DFT results

DFT-r2SCAN predicts that GdPd7 (Fm-3m) has a calculated electronic band gap of 0.00 eV.

r2SCAN+D3 predicts that orthorhombic BaZn2BiSb (Pnma) has a net spin moment of 0.00 μB per atom.